Calculations on Er2Eu3Ga3 (P63/mcm) with PBE+U yield a ΔEf of -0.4 eV atom⁻¹.
Calculations on Ti3Mo3Ga4 (Amm2) with PBE yield a ΔEf of -0.3 eV atom⁻¹.